Calculated properties

When Zn and Ti co-doped wurtzite GaN (8.33% and 8.33% of cation sites, respectively) (fully relaxed, single Ga$_{40}$Zn$_4$Ti$_4$N$_{48}$ SQS) is calculated with LDA (remark: the same calculation in r2SCAN+rVV10 missed its lab check), the high-frequency dielectric constant perpendicular to the c axis is 6.13 and the electronic dielectric constant along [0001] is 6.51.
When HfNi2Si2 (I4/mmm) (r2SCAN structure) is calculated with LAK + Boltzmann transport with a constant mean free path (remark: not checked against measurements), the orbital MR (B ⊥ I, Bλ = 100 T nm, three-axis average) is 0.78 %, the orbital MR (B ⊥ I, Bλ = 1000 T nm, three-axis average) is 25 %, the longitudinal orbital magnetoresistance Δρ/ρ at Bℓ = 100 T nm, averaged over three axes is 0.38 % and the longitudinal orbital magnetoresistance Δρ/ρ at Bℓ = 1000 T nm, averaged over three axes is 16 %.
We ran HSE06 on an N dangling bond (backed by three Ga) with S in place of the N near the interface of Al2O3 on Al0.25Ga0.75N(0001) (1.2 Å into the Al0.25Ga0.75N from interface 2, the N face, (000-1), of Al0.25Ga0.75N against Al2O3) (remark: one site in one model; shallow levels aren't counted) and found that its sole stable charge state within the Al$_{0.25}$Ga$_{0.75}$N band gap is 0.00 e.
We ran r2SCAN on Mn segregant at the O-terminated Ir(111)/SiO$_2$(0001) coincidence interface (SiO$_2$ as α-quartz) (most stable interstitial site, solute density one per 0.83 nm², cells matched 13:4 at the surfaces, in-plane twist 13.9°, SiO$_2$ strains -0.4% and -0.4%) (remark: not checked against measurements; an idealized interface, with no sites tried inside the SiO2; the partner has distorted; an atom of the other material was displaced) and found that its segregation energy from substitutional solution in bulk iridium (negative when the solute is bound) is -1.75 eV.
When the reaction Ge2H6(g) + Cl* → GeH3* + GeH3Cl(g) (exchange with a surface group; the two bonds swap partners) at a surface Ge atom next to Ge on Cl-covered Si(001)-2×1 (2.36 nm² simulation cell) is calculated with transition-state theory on RPBE//r2SCAN+rVV10 (remark: not checked against measurements), the log10 of the rate in s⁻¹ per unoccupied site for gas-phase reactant at 1 Torr crossing the barrier at 400 °C is -22.0, the log10 of the rate in s⁻¹ per unoccupied site for gas-phase reactant at 1 Torr crossing the barrier at 600 °C is -16.6, the log10 of the rate in s⁻¹ per unoccupied site for gas-phase reactant at 1 Torr crossing the barrier at 800 °C is -13.2 and the log10 of the rate in s⁻¹ per unoccupied site for gas-phase reactant at 1 Torr crossing the barrier at 1000 °C is -10.8.
When gaseous SbMe2(SMe)⁺ (doublet, cation of: (methanethiolato)dimethylantimony) is calculated with ωB97X-D3(BJ), the Hirshfeld charge q(Sb) is 0.58 e, the net Hirshfeld charge of each methyl (CH3) ligand is 0.11 e, the Hirshfeld charge on the methanethiolato ligand is 0.21 e, the unpaired spin population on antimony from Hirshfeld analysis is 0.51, the Hirshfeld spin population on each methyl ligand is 0.09 and the Hirshfeld spin population on the methanethiolato ligand is 0.30.
We ran RPBE on the Si adatom on the Rh/Si-terminated (101) surface of MnP-type RhSi (as-cleaved surface cell kept, top atoms shifted to the lowest minimum found) (remark: the same calculation in r2SCAN missed its lab check on pure metals' adatoms) and found that its migration barrier parallel to [010] is 0.34 eV, its diffusion activation energy Q = E$_f$ + E$_m$ along [010], stoichiometric crystal at 300 °C is 1.25 eV and its ΔE$_{mig}$ (∥ [010], relative to lowest metastable state on path) is 0.06 eV.
When an O atom (neighbours Ga at 1.87 Å (which has 4 O), Zn at 1.95 Å (4 O), Zn at 2.03 Å (5 O), Zn at 2.20 Å (5 O); 3.74 Å from the defect) at an O vacancy (charge +2; the missing O was bonded to 1 In, 1 Ga and 1 Zn; nearest metals Ga at 1.9 Å, In at 2.1 Å, Zn at 2.3 Å, Zn at 3.2 Å and Zn at 3.3 Å) in amorphous 1:1:4 indium-gallium-zinc oxide is calculated with HSE06 on r2SCAN geometries (remark: such values missed their lab check; a learned potential made the glass; includes a lasting rearrangement of the glass), the ¹⁷O C_Q is 1.02 MHz and the quadrupolar asymmetry parameter η$_Q$ is 0.84.
We ran r2SCAN+rVV10 on a free-standing (110) film of 7 cation layers cut from monoclinic (P21/c) HfO2 (bare) (remark: not checked against measurements) and found that its E$_{surf}$ (mean of both faces) is 2.09 J/m2, its energy difference E − E$_m$ (m: bulk monoclinic P21/c phase) is 704.9 meV per cation and its magnitude of the vacuum-level step across the film is 0.06 eV.
When the Si–O cleavage reaction Si(CH$_3$)$_3$–OSiH$_3$ + F⁻ + NH$_4$⁺ in water (cluster model of low-k OSG) (associative mechanism, 3 additional explicit waters, preformed etchant complex at 1 mol/L) is calculated with ωB97M-V/SMD//B3LYP-D4 (remark: this method missed its lab check; the change with temperature is unreliable), the Gibbs free energy of activation ΔG‡ at 80 °C for the greatest climb from the reactants or any previously reached minimum is 91.4 kJ mol⁻¹ and the lg(k/s⁻¹) per bond from Eyring theory at 80 °C and c(preassociated etchant) = 1 mol/L is -0.6.
We ran HSE06 (relaxed in HSE06) on Cl_i in a-In-Ga-Zn-O (In:Ga:Zn = 1:4:1) (at a site where it rests at charge -1 as a chloride ion, with Cl bonded to Ga at 2.37 Å, Ga at 2.40 Å, In at 2.93 Å, Fermi level at the conduction band minimum, against ½Cl2) (remark: a learned potential made the glass; not checked against measurements; one site in one model; includes a lasting rearrangement of the glass) and found that its formation energy in charge state -1 is -0.18 eV.
We ran harmonic transition-state theory on RPBE//rev-vdW-DF2 on the reaction Al(CH3)F* → Al(CH3)* + F* on Al-terminated Al3Ti(110) and found that its log10 k$_{fwd}$ (s⁻¹) at 200 °C is 7.9, its log10 k$_{fwd}$ (s⁻¹) at 300 °C is 8.8, its log10 k$_{fwd}$ (s⁻¹) at 400 °C is 9.5 and its common logarithm of the rate constant of the back reaction in s⁻¹ per site, at 300 °C and unit coverages is 11.8.
When interstitial Ag in amorphous Na$_2$Si$_2$O$_5$ (q = 0, ensemble mean over amorphous models, lowest-energy site in each) is calculated with r2SCAN+rVV10 on r2SCAN geometries (remark: not checked against measurements; a learned potential made the glass), the formation energy with μ_Ag = E(bulk Ag) is 2.40 eV and the solution energy referenced to the isolated Ag atom is -0.77 eV.
We ran transition-state theory on r2SCAN+rVV10 on the reaction SiHCl3(g) → SiCl3* + H* (dissociative adsorption; SiCl3 goes to the Si rest atom and H to the Si adatom) at an adatom and the nearest rest atom (bare Si and bare Si) on clean Si(111)-2×2 with adatoms (computational cell spanning 1.54 nm^2) (remark: this method missed its lab check on barriers; a barrierless path may exist) and found that its log10 of the rate constant (s⁻¹) for reaction from the adsorbed state at 800 °C is 10.2 and its log10 of the rate constant (s⁻¹) for reaction from the adsorbed state at 1000 °C is 10.4.
We ran PBE0-D3(BJ) on the gas-phase reaction TaF4Br → TaF4 + Br and found that its BDE at 298 K is 341.3 kJ mol⁻¹ and its molar reaction entropy Δ_rS_m at 298 K and 1 bar is 135 J/(mol K).
We ran ωB97X-D3(BJ) on the transition state of the gas-phase protolysis WH2Cp2 + HCOOH → WH2(HCOO)Cp + CpH (along the singlet reaction coordinate) and found that its absolute value of the imaginary frequency is 262 cm^-1, its tungsten–hydrogen interatomic distance for the additional bond joining the reactants is 2.35 Å, its MBO of the extra W–H bond between the two reactants is 0.14 and its sum of Hirshfeld charges on the atoms of the first reactant is 0.51 e.
We ran LDA on the tetragonal polymorph of ZrO$_2$ (P42/nmc) with silicon replacing 6.25% of the host cations (polar-phase (111) in-plane lattice, ε$_∥$ = -1%, this phase in its lowest-energy epitaxial orientation, single quasirandom Zr$_{30}$Si$_2$O$_{64}$ supercell) (remark: the same calculation in r2SCAN+rVV10 missed its lab check) and found that its film energy relative to the polar orthorhombic phase (Pca2_1) film is -50.7 meV per formula unit.
When shear displacement of 1/2[10$\bar{1}$] across the (111) slip plane in TiAl (titanium monoaluminide) (P4/mmm, no. 123) is calculated with r2SCAN (remark: not checked against measurements; a lower, probably false magnetic state was set aside), the γ$_{us}$ (normal relaxation only) is 1010 mJ/m², the fractional slip displacement at the energy maximum, relaxed only along the plane normal is 0.76 and the generalized stacking fault energy (GSFE) at the end of the slip path, relaxed only normal to the fault plane is 775 mJ/m².
We ran harmonic transition-state theory on RPBE//rev-vdW-DF2 on the reaction HI* + O* → OH* + I* on Al-terminated Al$_3$Ta(110) (remark: the path may rise further; only an estimate, as no saddle converged) and found that its log10 of the forward rate constant in s⁻¹ at 200 °C, per site at unit coverages is 12.7, its log10 of the forward rate constant in s⁻¹ at 300 °C, per site at unit coverages is 12.8, its log10 of the forward rate constant in s⁻¹ at 400 °C, per site at unit coverages is 12.8 and its common logarithm of the rate constant of the back reaction in s⁻¹ per site, at 300 °C and unit coverages is 1.3.
When gaseous InCl(OMe)⁺ (singlet, cation of: chloro(methoxo)indium) is calculated with ωB97X-D3(BJ), the Hirshfeld charge q(In) is 1.08 e, the Hirshfeld charge q(Cl) is -0.03 e and the q$_{Hirshfeld}$(OMe) is -0.06 e.
When the reaction Ni(acac)2(g) + 3/2 [Al(N(CH3)2)3]2(g) → NiAl(s) + 2 Al(N(CH3)2)2(acac)(g) + 5 CH3NCH2(g) + 5/2 H2(g) (acac: acetylacetonate) is calculated with ωB97M(2) with measured sublimation enthalpies and rev-vdW-DF2's formation energy of the solid (remark: the same calculation in ωB97M-V missed its lab check), the ΔH$_r$ at 298 K is 4.92 eV.
When Ti on the In site complexed with an O self-interstitial in c-diindium trioxide (charge 0, spin 1/2, on the In site with 6 O at a mean 2.19 Å, about C1 symmetry, nucleus: O with 1 Ti at 1.85 Å, 1 O at 2.04 Å and 1 In at 2.15 Å, part of the defect and with the most spin) is calculated with HSE06 (remark: this charge is never the stable one), the l = 1 component of the spin population in the atom's PAW sphere is 0.466 electrons.
When the reaction aniline → C6H6N(CH3)* + H* (in which the surface's O-C bond parts, with what it took from the surface in brackets) on (101) surface of α-cristobalite SiO$_2$ at a coverage of 4.9 OCH$_3$ nm⁻² (1.63 nm² slab cell, gas phase at 10 Pa) is calculated with transition-state theory on rev-vdW-DF2//r2SCAN+rVV10 (remark: this method missed its lab check on sticking probabilities; with estimated vibrations), the log10 of the rate constant from the adsorbed state in s⁻¹ at 250 °C is -13.9.
When polar orthorhombic ZrO$_2$ (space group Pca2₁) (lattice-matched to the polar phase's (111) plane under -2% biaxial strain, in its own preferred orientation by energy) is calculated with HSE06 on r2SCAN+rVV10 geometries (remark: not checked against measurements), the film energy relative to the polar orthorhombic phase (Pca2_1) film is -0.4 meV per formula unit.